Calculations on trigonal Ga1 In1 N1 Sb1 (#156) (-2% biaxial strain in the (0001) plane) with GGA-PBEsol yield a density of states within about 0.2 eV of the Fermi level of 0.254 states/eV per atom and a mean in-plane stress, positive in tension of -2.417 GPa.
Calculations on hexagonal Ga2 La1 (#191) (+0.5% biaxial strain in the (0001) plane) with r²SCAN yield a density of states within about 0.2 eV of the Fermi level of 0.454 states/eV per atom, a mean Fermi velocity of 5.226 10⁵ m/s, an energy relative to the unstrained cell of 0.702 meV/atom and a mean in-plane stress, positive in tension of 0.906 GPa.